{"formula": "ordered In0.4Al0.6P0.8Sb0.2", "sg": "Imm2, no. 44", "xc": "WC", "formation energy per atom [eV per atom]": -0.34}
{"formula": "ordered In0.8Ga0.2P", "sg": "I-4, no. 82", "xc": "WC", "remark": "doubtful: it includes the strain energy of another functional's geometry", "formation energy per atom [eV per atom]": -0.24}
{"formula": "C14H4Br6N4", "sg": "P-1, no. 2", "xc": "r²SCAN+D3(BJ)-ATM+SOC", "remark": "doubtful", "hole effective mass (harmonic mean over directions) [m_e]": 2.250}
{"formula": "Sn2TaZrO6", "sg": "R3m, no. 160", "xc": "DFT (PBEsol)", "volume [Å3/atom]": 13.8}
{"formula": "ZnTl3AsSe4", "sg": "P1, no. 1", "case": "biaxial ε_∥ = -1%, (001) plane", "xc": "DFT (PBEsol)", "E(ε) − E(0) [meV per atom]": 1.003, "mean in-plane normal stress in the tension-positive convention [GPa]": -0.539}
{"formula": "KInSe2", "sg": "I-42d, no. 122", "xc": "r2SCAN meta-GGA", "hole effective mass (harmonic mean over directions) [m_e]": 0.637}
{"formula": "MnCo3", "sg": "P63/mmc, no. 194", "case": "ε_biax = +2% in the (0001) plane, all other strains zero", "xc": "r2SCAN meta-GGA", "remark": "doubtful", "E(ε) − E(0) [meV per atom]": 12.62, "mean in-plane normal stress in the tension-positive convention [GPa]": 8.547}
{"formula": "Sr2TeCl2", "sg": "R-3m, no. 166", "case": "fixed Sr2TeBr2 cell", "xc": "HSE06+D3", "bulk modulus [GPa]": 6}
{"formula": "CSc2", "sg": "P-3m1, no. 164", "xc": "r2SCAN meta-GGA", "mass per unit volume [g/cc]": 3.113, "mean nearest-neighbor separation [Å]": 2.284, "lattice constant a [Å]": 3.329, "unit-cell edge length c [Å]": 5.664, "Sc-site bond length averaged over the 3 nearest neighbours [Å]": 2.284}
{"formula": "ordered Mg0.25Hg0.75Se", "sg": "Pc, no. 7", "case": "under uniaxial strain of +1% in the [001] direction", "xc": "PET-OMAD-S (machine-learned potential)", "volume [Å3/atom]": 28.2}
{"formula": "MoWN2", "sg": "P-6m2", "case": "at 10 GPa", "xc": "DFT (PBEsol)", "mean density of states in a window of roughly ±0.4 eV centred on E_F [states/eV per atom]": 0.521}
{"formula": "BaGe3Te4", "sg": "Pm, no. 6", "xc": "r2SCAN meta-GGA", "shortest center-to-vertex distance in the Ba coordination polyhedron [Å]": 3.403, "longest Ba bond length in the first coordination shell [Å]": 3.667}
{"formula": "Pt5Al7", "sg": "Amm2", "xc": "EAM (force field)", "volume [Å3/atom]": 15.3}
{"formula": "Sc2VPO8", "sg": "I-4m2, no. 119", "xc": "HSE06 hybrid DFT", "volume [Å3/atom]": 11.1}
{"formula": "Ti3CoPt2Si3", "sg": "P3m1, no. 156", "xc": "revTPSS", "mean density of states in a window of roughly ±0.2 eV centred on E_F [states/eV per atom]": 0.567}
{"formula": "Ba4SSe3", "sg": "R-3m", "xc": "r2SCAN meta-GGA", "hole effective mass (harmonic mean over directions) [m_e]": 0.567, "polycrystalline shear modulus in the Voigt-Reuss-Hill approximation [GPa]": 23.57, "modulus of elasticity (Hill average) [GPa]": 59.13, "elastic tensor component C11 [GPa]": 69.72, "elastic tensor component C12 [GPa]": 22.00}
{"formula": "Sr4PBiS", "sg": "I4mm, no. 107", "case": "P = 3 GPa", "xc": "HSE06 hybrid DFT", "calculated bandgap energy [eV]": 1.25}
{"formula": "Y4BSeS2", "sg": "P2/m, no. 10", "xc": "r2SCAN meta-GGA", "mean density of states in a window of roughly ±0.4 eV centred on E_F [states/eV per atom]": 0.276, "total-energy difference E − E(ordered Cmmm) [meV per atom]": 43.13}
{"formula": "Sn3P4", "sg": "P-43m, no. 215", "xc": "DFT-LDA", "electron band mass [m_e]": 0.28}
{"formula": "BaGd2O4", "sg": "Pnma, no. 62", "xc": "PBE+U", "formation energy per atom [eV per atom]": -3.61}
{"formula": "COTe", "sg": "R3m, no. 160", "case": "under uniaxial strain of +2% in the [11-20] direction", "xc": "optB88-vdW", "E(ε) − E(0) [meV per atom]": 0.021, "longitudinal stress in uniaxial tension (+) or compression (−) [GPa]": 0.183}
{"formula": "CrNb2CN2", "sg": "I4/mmm, no. 139", "xc": "DFT (PBEsol)", "magnetic moment [μ_B/atom]": 0.29}
{"formula": "HfV2N2", "sg": "Immm, no. 71", "xc": "DFT (PBEsol)", "lowest ω_opt(Γ) (< 0 if imaginary) [cm-1]": 141.6}
{"formula": "HfFeAuSi2", "sg": "I-4m2, no. 119", "xc": "WC", "volume [Å3/atom]": 14.9}